Simulation summary

| formula | symmetry | case | functional | result |
|---|---|---|---|---|
| Mn3Fe2Ge3 | P63/mcm | - | r2SCAN | heat of formation -0.14 eV atom⁻¹ |
| OsGa2 | Fddd | - | r2SCAN | atomic volume 14.1 Å3/atom |
| calcite-type scandium orthoborate | - | neutral vacant Sc site, at the Sc-rich extreme | r2SCAN | formation energy E_f 15.57 eV |
| Pb6YTe7(3-2-12) surface | R-3, #148 | - | r2SCAN+rVV10 | vacuum work function 3.38 eV |